rVV10 gives a neutral sulfur-on-tin antisite (S_{Sn}) (site 2 of 2) in Zr2Sn3S10 [P-3m1] (45-atom cell, from the pure elements) a formation energy of 2.7 eV.